hexagonal diamond Si in P6$_{3}$/mmc
functional: DFT (r2SCAN)
mass per unit volume: 2.32 g/cm3
formation energy ΔE$_{cp}$ relative to the most competing phases: 13 meV per atom
cohesive energy E$_{c}$: 4.66 eV per atom
expt.: Si (Fd-3m): density 2.33 g/cm³ (bulk), cohesive energy 446 kJ/mol (enthalpy of atomisation at 298 K)

Sr2ZnAl3 in Cm
functional: DFT-PBEsol
mass per unit volume: 3.73 g/cm3
formation energy ΔE$_{cp}$ relative to the most competing phases: 10 meV per atom
electronic density of states at the Fermi level N(E$_{F}$): 0.42 per eV per atom

TiSn$_{2}$ in Fddd
functional: DFT (r2SCAN)
mass per unit volume: 7.55 g/cm3
formation energy ΔE$_{cp}$ relative to the most competing phases: 69 meV per atom
cohesive energy E$_{c}$: 3.92 eV per atom
electronic density of states at the Fermi level N(E$_{F}$): 0.40 per eV per atom

MgTeO3 in Pbca
functional: DFT (r2SCAN)
mass per unit volume: 4.56 g/cm3
formation energy ΔE$_{cp}$ relative to the most competing phases: 16 meV per atom
cohesive energy E$_{c}$: 4.40 eV per atom

Ba$_{3}$CrSe$_{5}$ in P6$_{3}$/mcm
functional: DFT (r2SCAN)
mass per unit volume: 5.64 g/cm3
formation energy ΔE$_{cp}$ relative to the most competing phases: 53 meV per atom
cohesive energy E$_{c}$: 4.26 eV per atom
electronic density of states at the Fermi level N(E$_{F}$): 0.07 per eV per atom

Cd$_{3}$Te$_{2}$Se in Cc
functional: r2SCAN+rVV10
mass per unit volume: 5.73 g/cm3
formation energy ΔE$_{cp}$ relative to the most competing phases: 7 meV per atom
cohesive energy E$_{c}$: 2.52 eV per atom

Cu$_{2}$Mg$_{3}$O$_{5}$ in C2/m
functional: r2SCAN+U
mass per unit volume: 4.58 g/cm3
formation energy ΔE$_{cp}$ relative to the most competing phases: 304 meV per atom

Ti$_{2}$VIn in P4/mmm
functional: DFT (r2SCAN)
mass per unit volume: 6.23 g/cm3
formation energy ΔE$_{cp}$ relative to the most competing phases: -29 meV per atom
cohesive energy E$_{c}$: 4.29 eV per atom
electronic density of states at the Fermi level N(E$_{F}$): 0.66 per eV per atom

Cu2InTe3 in Cc
functional: r2SCAN+rVV10
mass per unit volume: 6.21 g/cm3
formation energy ΔE$_{cp}$ relative to the most competing phases: 2 meV per atom
cohesive energy E$_{c}$: 3.31 eV per atom
electronic density of states at the Fermi level N(E$_{F}$): 0.41 per eV per atom

K$_{2}$BeSe$_{2}$ in Ibam
functional: DFT (r2SCAN)
mass per unit volume: 3.05 g/cm3
formation energy ΔE$_{cp}$ relative to the most competing phases: -48 meV per atom
cohesive energy E$_{c}$: 3.36 eV per atom

HoSnBi in Cmcm
functional: r2SCAN+rVV10
mass per unit volume: 10.01 g/cm3
formation energy ΔE$_{cp}$ relative to the most competing phases: 64 meV per atom
electronic density of states at the Fermi level N(E$_{F}$): 0.36 per eV per atom

double perovskite Ba2MnWO6 in Fm-3m
functional: r2SCAN+U
mass per unit volume: 7.28 g/cm3
formation energy ΔE$_{cp}$ relative to the most competing phases: -59 meV per atom

Cu$_{2}$ZnIn$_{2}$S$_{5}$ in C222$_{1}$
functional: DFT (r2SCAN)
mass per unit volume: 4.64 g/cm3
formation energy ΔE$_{cp}$ relative to the most competing phases: 3 meV per atom
cohesive energy E$_{c}$: 3.58 eV per atom

Ag2BeSnSe4 in I-42m
functional: DFT (r2SCAN)
mass per unit volume: 5.60 g/cm3
formation energy ΔE$_{cp}$ relative to the most competing phases: 39 meV per atom
cohesive energy E$_{c}$: 3.28 eV per atom

ordered Hf$_{0.5}$Ti$_{0.5}$W$_{2}$ in F-43m
functional: DFT (r2SCAN)
mass per unit volume: 15.10 g/cm3
formation energy ΔE$_{cp}$ relative to the most competing phases: 60 meV per atom
cohesive energy E$_{c}$: 7.23 eV per atom
electronic density of states at the Fermi level N(E$_{F}$): 0.36 per eV per atom

LaS$_{5}$ in Cmcm
functional: r2SCAN+D4
mass per unit volume: 3.36 g/cm3
formation energy ΔE$_{cp}$ relative to the most competing phases: 438 meV per atom
electronic density of states at the Fermi level N(E$_{F}$): 0.49 per eV per atom

Er$_{3}$TlS in Pnma
functional: DFT (r2SCAN)
mass per unit volume: 9.65 g/cm3
formation energy ΔE$_{cp}$ relative to the most competing phases: 28 meV per atom
electronic density of states at the Fermi level N(E$_{F}$): 0.50 per eV per atom

Sc2TeO6 in P42/mnm
functional: DFT (r2SCAN)
mass per unit volume: 4.90 g/cm3
formation energy ΔE$_{cp}$ relative to the most competing phases: 11 meV per atom
cohesive energy E$_{c}$: 5.73 eV per atom

Na2Sn2Bi in Cmmm
functional: r2SCAN+rVV10
mass per unit volume: 6.09 g/cm3
formation energy ΔE$_{cp}$ relative to the most competing phases: 32 meV per atom
cohesive energy E$_{c}$: 2.59 eV per atom
electronic density of states at the Fermi level N(E$_{F}$): 0.41 per eV per atom

LaGeH in Pnma
functional: DFT (r2SCAN)
mass per unit volume: 6.39 g/cm3
formation energy ΔE$_{cp}$ relative to the most competing phases: 15 meV per atom
cohesive energy E$_{c}$: 4.26 eV per atom
electronic density of states at the Fermi level N(E$_{F}$): 0.13 per eV per atom

alpha-Bi$_{2}$O$_{3}$ in P2$_{1}$/c
functional: r2SCAN+rVV10
mass per unit volume: 9.52 g/cm3
formation energy ΔE$_{cp}$ relative to the most competing phases: -50 meV per atom
cohesive energy E$_{c}$: 4.07 eV per atom
expt.: density 9.371 g/cm³ (α (bismite), X-ray), cohesive energy 1735.6 kJ/mol (298.15 K, enthalpy of atomisation at 298 K)

La$_{2}$MgSb$_{4}$ in P-4m2
functional: vdW-DF-cx
mass per unit volume: 6.26 g/cm3
formation energy ΔE$_{cp}$ relative to the most competing phases: 36 meV per atom
electronic density of states at the Fermi level N(E$_{F}$): 0.32 per eV per atom

YPt$_{2}$Zn$_{4}$ in I4/mmm
functional: DFT (r2SCAN)
mass per unit volume: 10.99 g/cm3
formation energy ΔE$_{cp}$ relative to the most competing phases: 122 meV per atom
cohesive energy E$_{c}$: 3.65 eV per atom
electronic density of states at the Fermi level N(E$_{F}$): 0.28 per eV per atom

Ca$_{10}$V$_{6}$O$_{25}$ in P-6
functional: DFT (r2SCAN)
mass per unit volume: 3.13 g/cm3
formation energy ΔE$_{cp}$ relative to the most competing phases: -11 meV per atom
cohesive energy E$_{c}$: 6.02 eV per atom

L10 TiAl
functional: DFT (r2SCAN)
mass per unit volume: 3.86 g/cm3
formation energy ΔE$_{cp}$ relative to the most competing phases: -21 meV per atom
cohesive energy E$_{c}$: 4.58 eV per atom
electronic density of states at the Fermi level N(E$_{F}$): 0.75 per eV per atom
expt.: TiAl (L1_0, P4/mmm): cohesive energy 4.51 eV per atom; TiAl (γ, tetragonal, P4/mmm): density 3.84 g/cm³

KRh$_{4}$Sb$_{12}$ in Im-3
functional: DFT (r2SCAN)
mass per unit volume: 7.68 g/cm3
formation energy ΔE$_{cp}$ relative to the most competing phases: -3 meV per atom
cohesive energy E$_{c}$: 3.58 eV per atom
electronic density of states at the Fermi level N(E$_{F}$): 0.41 per eV per atom

ordered Sb$_{2}$Te$_{1.5}$Se$_{1.5}$ in Cm
functional: r2SCAN+rVV10
mass per unit volume: 6.11 g/cm3
formation energy ΔE$_{cp}$ relative to the most competing phases: 3 meV per atom
cohesive energy E$_{c}$: 2.89 eV per atom

Pd3Te4 in P-3m1
functional: r2SCAN+rVV10
mass per unit volume: 8.68 g/cm3
formation energy ΔE$_{cp}$ relative to the most competing phases: 16 meV per atom
cohesive energy E$_{c}$: 3.68 eV per atom
electronic density of states at the Fermi level N(E$_{F}$): 0.48 per eV per atom

HoNiSn in Pnma
functional: DFT (r2SCAN)
mass per unit volume: 9.54 g/cm3
formation energy ΔE$_{cp}$ relative to the most competing phases: -48 meV per atom
electronic density of states at the Fermi level N(E$_{F}$): 0.52 per eV per atom

CaZn$_{2}$N$_{2}$ in P-3m1
functional: r2SCAN+rVV10
mass per unit volume: 5.43 g/cm3
formation energy ΔE$_{cp}$ relative to the most competing phases: -110 meV per atom
cohesive energy E$_{c}$: 3.63 eV per atom

Na8Cu5O10 in Cm
functional: DFT (r2SCAN)
mass per unit volume: 3.67 g/cm3
formation energy ΔE$_{cp}$ relative to the most competing phases: -1 meV per atom
cohesive energy E$_{c}$: 3.68 eV per atom

FeAl3 in P42/mnm
functional: DFT (r2SCAN)
mass per unit volume: 3.73 g/cm3
formation energy ΔE$_{cp}$ relative to the most competing phases: 19 meV per atom
cohesive energy E$_{c}$: 4.07 eV per atom
expt.: FeAl3 (C2/m): density 3.89 g/cm³